Computed values

Au₄CaSb₂ (space group R3̄m, no. 166)
functional: DFT-HSE06
calculated bandgap energy: 0.00 eV

hexagonal ZnSe, ε_biax = -3% in the (101̄0) plane
functional: DFT-r2SCAN
length of lattice vector c: 6.374 Å
density: 5.457 g/cm^3
mean nearest-neighbour (NN) spacing: 2.417 Å
shortest center-to-vertex distance in the Se coordination polyhedron: 2.417 Å
largest Se–ligand distance in the first coordination shell: 2.444 Å
strain along the (101̄0) plane normal: 2.572 %
observed: unstrained ZnSe (wurtzite, P63mc): a = 3.996, c = 6.55 Å, density = 5.26 g/cm³ (300 K)

Zr₂TiAu (space group P4₂/mmc, no. 131)
functional: MS-B86bl
D(E) averaged from about 0.2 eV below to about 0.2 eV above EF: 1.010 states/eV per atom

Ga₄BNP₄ (space group Cm, no. 8)
functional: DFT-r2SCAN
mh* (harmonic average over directions): 0.252 m0

Sn₂SiGe₃ (space group Imm2, no. 44)
functional: DFT-r2SCAN
V/N: 26.2 Å³ per atom

Hg2Cu3S3Te2 (space group R3m)
functional: DFT-r2SCAN
density: 6.803 g/cm^3
mean nearest-neighbour (NN) spacing: 2.374 Å
lattice constant a: 3.897 Å
length of lattice vector c: 52.51 Å
average distance from the Cu site to its 4 nearest neighbors: 2.384 Å

YCo (space group P21/m)
functional: MS-B86bl
D(E) averaged from about 0.4 eV below to about 0.4 eV above EF: 1.120 states/eV per atom

Sb3Se2 (space group R-3m), -3.6% biaxial strain in the (0001) plane, other dimensions held
functional: SevenNet-l3i5 (machine-learned potential)
E_strain: 24.42 meV per atom
avg. in-plane stress (+ = tension): -4.122 GPa